interstitial F in amorphous InGaZnO4 of low density (4.75 g/cm³), at a site where it rests at charge -1 as a fluoride ion, with F bonded to Zn at 1.96 Å, Zn at 2.15 Å, Zn at 2.27 Å, Fermi level at the conduction band minimum, against ½F2 by DD-PBE0 (remark: a learned potential made the glass; not checked against measurements; one site in one model) => E^f (q = -1) -4.26 eV
cyclo-CCCH2CH2CCCH2CH adsorption structure on Ru(0001) by optB88-vdW//rev-vdW-DF2 (remark: the same calculation in rev-vdW-DF2 missed its lab check) => ΔE_f [CH4(g)/H2(g) reference] 7.31 eV
Cl_O in a-Ga2O3, mean over sites, Fermi level at the conduction band minimum, against ½Cl2 and ½O2 by r²SCAN (remark: a learned potential made the glass; not checked against measurements) => E^f (q = +1) 3.26 eV, E^f (q = -1) 3.65 eV
CN adsorbed on the (10-12) facet of TaSi2 with Si as the terminating layer by r²SCAN+rVV10//rev-vdW-DF2 (remark: the same calculation in rev-vdW-DF2 missed its lab check; the surface itself rearranges) => formation energy referenced to gas-phase CH4, NH3 and H2 2.18 eV
interstitial F in amorphous In-Ga oxide (In:Ga = 1:1), at a site where it rests at charge -1 as a fluoride ion, with F bonded to In at 2.17 Å, Ga at 2.24 Å, In at 2.62 Å, Fermi level at the conduction band minimum, against ½F2 by HSE06 (relaxed in HSE06) (remark: a learned potential made the glass; not checked against measurements; one site in one model; includes a lasting rearrangement of the glass) => E^f (q = -1) -2.94 eV
Hf(N(CH3)2)2 adsorbed on Hf/N-terminated HfN(100) by optB88-vdW//rev-vdW-DF2 (remark: the same calculation in rev-vdW-DF2 missed its lab check; the program warned about an electronic state) => formation energy w.r.t. Hf(s) + CH4(g) + NH3(g) + H2(g) 0.92 eV
self-trapped holes (a peroxide at charge +2) in amorphous In-Ga oxide (In:Ga = 2:1), on atoms within a few Å of an O site at the top of the valence band, originally bonded to Ga at 1.88 Å, In at 2.09 Å, In at 2.55 Å, Fermi level at the conduction band minimum, against the perfect film by r²SCAN (remark: a learned potential made the glass; not checked against measurements, and a related check on crystals missed; one site in one model) => E^f (q = +2) 2.07 eV
O interstitial in an amorphous In-Ga mixed oxide (In:Ga = 1:2 by moles of metal), at a site where it rests at charge 0 as a peroxide ion, with O bonded to Ga at 2.01 Å, Ga at 2.10 Å, In at 2.45 Å, and O bonded to Ga at 1.94 Å, In at 2.33 Å, Fermi level at the conduction band minimum, against ½O2 by HISS (remark: a learned potential made the glass; not checked against measurements, and a related check on crystals missed; one site in one model) => E^f (q = 0) 0.81 eV, E^f (q = -2) -2.38 eV
CHC(CF3)O adsorbed on the Rh(211) surface by optB88-vdW//rev-vdW-DF2 (remark: the same calculation in rev-vdW-DF2 missed its lab check) => formation energy ΔE_f with respect to gaseous CH4, H2O, HF and H2 4.46 eV
CH2CHCH adsorbed on the (111) facet of NiSi2 with Si as the terminating layer by RPBE//rev-vdW-DF2 (remark: the same calculation in rev-vdW-DF2 missed its lab check) => ΔE_f [CH4(g)/H2(g) reference] 3.55 eV
Cl on O's site in amorphous Ga-Zn oxide (Ga:Zn = 1:2), at an O site originally bonded to Ga at 1.85 Å, Zn at 1.97 Å, Zn at 2.02 Å, Zn at 2.12 Å, Fermi level at the conduction band minimum, against ½Cl2 and ½O2 by HSE06 (relaxed in HSE06) (remark: a learned potential made the glass; not checked against measurements; one site in one model; the ion has left its site, so it's more like an interstitial near a neutral vacancy) => E^f (q = -1) 2.02 eV
interstitial F in amorphous In-Ga-Zn oxide (In:Ga:Zn = 1:4:1), at a site where it rests at charge -1 as a fluoride ion, with F bonded to Ga at 1.95 Å, In at 2.33 Å, In at 2.38 Å, Fermi level at the conduction band minimum, against ½F2 by r²SCAN (remark: a learned potential made the glass; not checked against measurements; one site in one model) => E^f (q = -1) -3.73 eV
Zn(C2H5)2F adsorbed on the Mo(110) surface by r²SCAN+rVV10//rev-vdW-DF2 (remark: the same calculation in rev-vdW-DF2 missed its lab check; a bond is so stretched that an adsorbate may be little more than its pieces; some starts fell apart, so it may be short-lived) => formation energy w.r.t. Zn(s) + CH4(g) + HF(g) + H2(g) 0.95 eV
NiCl adsorbed on the Ni(111) surface by RPBE//rev-vdW-DF2 (remark: the same calculation in rev-vdW-DF2 missed its lab check) => formation energy E_f with respect to solid nickel and gaseous HCl and H2 0.09 eV
oxygen vacancy near the a-HfO2/a-InGaZnO4 interface, 5.2 Å into the amorphous InGaZnO4 from interface 2, at a site bonded to 1 Ga + 2 In, Fermi level at the VBM of amorphous InGaZnO4, against O2 molecules by HISS (remark: one site in one model; includes a wider rearrangement of the stack; not converged with the cell's size; a lower structure may be missing; not checked against measurements) => defect formation energy E_f for q = +2 -2.92 eV
N on O's site in amorphous In-Ga oxide (In:Ga = 3:1), at an O site originally bonded to In at 2.06 Å, In at 2.07 Å, In at 2.10 Å, Fermi level at the conduction band minimum, against ½N2 and ½O2 by HISS (remark: a learned potential made the glass; not checked against measurements, and a related check on crystals missed; a single hole may be bound too weakly; one site in one model) => E^f (q = 0) 4.67 eV
an O vacancy near the interface of amorphous Al2O3 on amorphous SiO2, 4.4 Å into the amorphous Al2O3 from interface 1, at a site bonded to 3 Al, Fermi level at the VBM of amorphous Al2O3, against O2 molecules by HSE06 (remark: one site in one model; not converged with the cell's size; a lower structure may be missing; not checked against measurements) => defect formation energy E_f for q = +2 -1.28 eV
Cl on O's site in amorphous In-Zn oxide (In:Zn = 1:1), at an O site originally bonded to In at 2.08 Å, In at 2.12 Å, In at 2.15 Å, Fermi level at the conduction band minimum, against ½Cl2 and ½O2 by HSE06 (relaxed in HSE06) (remark: a learned potential made the glass; not checked against measurements; one site in one model; may include the glass's own relaxation) => E^f (q = -1) 2.37 eV
surface-bound CH3O on (10-11)-oriented hexagonal MoSi2 with silicon termination by r²SCAN+rVV10//rev-vdW-DF2 (remark: the same calculation in rev-vdW-DF2 missed its lab check) => formation energy referenced to gas-phase CH4, H2O and H2 -0.24 eV
CHOH on the Si-terminated (021) facet of TiSi2 in the C49 structure (axis convention a < c < b) by optB88-vdW//rev-vdW-DF2 (remark: the same calculation in rev-vdW-DF2 missed its lab check) => formation energy referenced to gas-phase CH4, H2O and H2 1.46 eV
atomic H adsorbed on Al/Ni-terminated NiAl(110) precovered with 7.5 Al(CH3) per nm², 0.94 nm² cell by RPBE//rev-vdW-DF2 (remark: the same calculation in rev-vdW-DF2 missed its lab check on clean surfaces) => formation energy E_f with respect to gaseous H2 0.04 eV, change in adsorption energy relative to the clean surface (positive = weaker binding) 0.21 eV
Me-amd adsorbed on Al-terminated θ-CuAl2(001), Me-amd: N,N'-dimethylacetamidinate by RPBE//rev-vdW-DF2 (remark: the same calculation in rev-vdW-DF2 missed its lab check) => formation energy referenced to gas-phase CH4, NH3 and H2 4.07 eV
CHOH adsorbed on Ir(111) already carrying 7.8 CH adsorbates per square nanometre, 1.03 nm² cell by RPBE//rev-vdW-DF2 (remark: the same calculation in rev-vdW-DF2 missed its lab check on clean surfaces) => formation energy referenced to gas-phase CH4, H2O and H2 2.08 eV, change in adsorption energy relative to the clean surface (positive = weaker binding) 0.52 eV
O vacancy binding two H atoms in amorphous Ga-Zn-O (Ga:Zn = 1:1), mean over sites, Fermi level at the conduction band minimum, against ½O2 and ½H2 by r²SCAN (remark: a learned potential made the glass; not checked against measurements) => E^f (q = +2) 3.64 eV, E^f (q = 0) 4.05 eV
N on O's site in amorphous Ga-Zn oxide (Ga:Zn = 2:1), at an O site originally bonded to Ga at 1.85 Å, Ga at 1.92 Å, Zn at 2.20 Å, Zn at 2.24 Å, Fermi level at the conduction band minimum, against ½N2 and ½O2 by HSE06 (relaxed in HSE06) (remark: a learned potential made the glass; not checked against measurements, and a related check on crystals missed; one site in one model; may include the glass's own relaxation) => E^f (q = +1) 6.40 eV, E^f (q = 0) 4.82 eV, E^f (q = -1) 3.42 eV
F_O in a-In2O3, at an O site originally bonded to In at 2.12 Å, In at 2.12 Å, In at 2.18 Å, In at 2.25 Å, Fermi level at the conduction band minimum, against ½F2 and ½O2 by HSE06 (remark: a learned potential made the glass; not checked against measurements; one site in one model; the ion has left its site, so it's more like an interstitial near a neutral vacancy) => E^f (q = -1) 1.69 eV
SiH3SiH2SiH2/CoSi2(111) (Si termination, CH2CHCH2 precoverage 6.3 nm⁻²), 1.12 nm² cell by r²SCAN+rVV10//rev-vdW-DF2 (remark: the same calculation in rev-vdW-DF2 missed its lab check on clean surfaces; the surface itself rearranges; the layer rearranges into a higher form than its reference, and a lower one may exist; an adsorbed state may be short-lived; the search may have missed a lower arrangement of the layer) => ΔE_f [SiH4(g)/H2(g) reference] 0.94 eV
interstitial H near the interface of SiO2 on Si(110), 0.0 Å into the Si from interface 2, bonded to 1 O at charge +1, bonded to 1 Si at charge -1, Fermi level at the VBM of Si, against H2 molecules by r²SCAN (remark: one site in one model; not checked against measurements) => defect formation energy E_f for q = 0 1.36 eV, defect formation energy E_f for q = -1 1.71 eV
adsorbed CH2 on Co/Si-terminated CoSi(100) by optB88-vdW//rev-vdW-DF2 (remark: the same calculation in rev-vdW-DF2 missed its lab check) => ΔE_f [CH4(g)/H2(g) reference] 0.83 eV
Mo(PF3) adsorbed on the (110) facet of Mo3Si with Si as the terminating layer by optB88-vdW//rev-vdW-DF2 (remark: the same calculation in rev-vdW-DF2 missed its lab check) => formation energy w.r.t. Mo(s) + HF(g) + PH3(g) + H2(g) -1.77 eV
Ta(CH3C(CH2)CH3)F4 adsorbed on a (110)-oriented, aluminum-terminated Al3Ta substrate by optB88-vdW//rev-vdW-DF2 (remark: the same calculation in rev-vdW-DF2 missed its lab check) => formation energy w.r.t. Ta(s) + CH4(g) + HF(g) + H2(g) -3.80 eV
adsorbed IrH(PF3) on Al/Ir-terminated IrAl(110) by optB88-vdW//rev-vdW-DF2 (remark: the same calculation in rev-vdW-DF2 missed its lab check) => formation energy w.r.t. Ir(s) + HF(g) + PH3(g) + H2(g) -2.76 eV